{"formula": "unsupported 8-cation-layer Hf0.5Zr0.5O2 (100) slab cleaved from the tetragonal P42/nmc phase", "case": "indexing cell 3.6 × 3.6 × 5.2 Å, alternate-plane Hf/Zr order, adsorbate per face: 1 O as peroxide per 37 Å²", "xc": "r2SCAN+rVV10", "remark": "not checked against measurements; it may have no barrier to the lower form; only metastable", "mean bond length of O bound to 2 cations (at the face with the lower vacuum level) [Å]": 2.00, "mean Bader charge of O bound to 2 cations (at the face with the lower vacuum level) [e]": -1.25, "mean bond length of O bound to 3 cations (at the face with the lower vacuum level) [Å]": 2.11, "mean Bader charge of O bound to 3 cations (at the face with the lower vacuum level) [e]": -1.30, "mean bond length of peroxide O bound to 2 cations (at the face with the lower vacuum level) [Å]": 2.21, "mean Bader charge of peroxide O bound to 2 cations (at the face with the lower vacuum level) [e]": -0.68}
{"formula": "substrate-free brookite-type TiO2 film ((210) orientation, 4 cation layers)", "case": "indexed with a = 9.2 Å, b = 5.4 Å, c = 5.1 Å, coverage of 4 H2O per 73 Å² on each surface", "xc": "r2SCAN+rVV10", "remark": "not checked against measurements; sensitive to the arrangement of H", "mean bond length of O bound to 2 cations (at the face with the higher vacuum level) [Å]": 1.89, "mean Bader charge of O bound to 2 cations (at the face with the higher vacuum level) [e]": -1.12, "mean bond length of O bound to 3 cations (at the face with the higher vacuum level) [Å]": 1.97, "mean Bader charge of O bound to 3 cations (at the face with the higher vacuum level) [e]": -1.18, "mean bond length of OH bound to 1 cation (at the face with the higher vacuum level) [Å]": 1.88, "mean Bader charge of OH bound to 1 cation (at the face with the higher vacuum level) [e]": -0.57}